Relaxed structures from a DFT study of the recoil ejection of Mo from the surface of initially bare Mo(110), then modified (added S: 1.2 per nm²)

They can include metastable forms, forms that only their symmetry keeps from distorting, and reference structures, such as a clean host or a free molecule. Many lattices were held, and may come from another functional. Learned potentials proposed many of the starting structures, and made any amorphous part.

A slab (60 Mo and 1 S atoms), relaxed in r2SCAN with the first 24 atoms held:
61
Lattice="10.4275 0 0 -3.7918 8.0437 0 0 0 24.5" pbc="T T F"
Mo 1.422 0.67 2
Mo 6.636 0.67 2
Mo -0.948 2.011 2
Mo 4.266 2.011 2
Mo 1.896 3.352 2
Mo 7.11 3.352 2
Mo -0.474 4.692 2
Mo 4.74 4.692 2
Mo -2.844 6.033 2
Mo 2.37 6.033 2
Mo 0 7.373 2
Mo 5.214 7.373 2
Mo 0 0 4.223
Mo 5.214 0 4.223
Mo 2.844 1.341 4.223
Mo 8.058 1.341 4.223
Mo 0.474 2.681 4.223
Mo 5.688 2.681 4.223
Mo -1.896 4.022 4.223
Mo 3.318 4.022 4.223
Mo 0.948 5.363 4.223
Mo 6.162 5.363 4.223
Mo -1.422 6.703 4.223
Mo 3.792 6.703 4.223
Mo 1.424 0.662 6.433
Mo 4.264 2.019 6.433
Mo 1.894 3.351 6.45
Mo -0.478 4.696 6.435
Mo 2.374 6.029 6.435
Mo 0.002 7.374 6.45
Mo 6.639 0.672 6.452
Mo 9.476 2.009 6.451
Mo 7.107 3.355 6.456
Mo 4.742 4.694 6.459
Mo 7.581 6.031 6.459
Mo 5.217 7.37 6.456
Mo 0.508 2.696 8.638
Mo 1.388 8.03 8.638
Mo 10.422 0.009 8.712
Mo 2.844 1.341 8.678
Mo 8.058 1.341 8.683
Mo 5.693 2.673 8.712
Mo -1.89 4.012 8.71
Mo 3.334 4.029 8.684
Mo 0.948 5.363 8.675
Mo 6.162 5.362 8.724
Mo -1.439 6.696 8.684
Mo 3.785 6.713 8.709
Mo 6.563 0.636 10.817
Mo 1.418 0.681 10.793
Mo -0.876 2.047 10.817
Mo 4.269 2 10.794
Mo 1.885 3.356 10.757
Mo -0.476 4.697 10.797
Mo 4.753 4.705 10.805
Mo 2.371 6.028 10.797
Mo 7.57 6.02 10.805
Mo 0.01 7.369 10.757
Mo 7.12 3.334 10.886
Mo 5.203 7.392 10.886
S 8.062 1.331 12.545
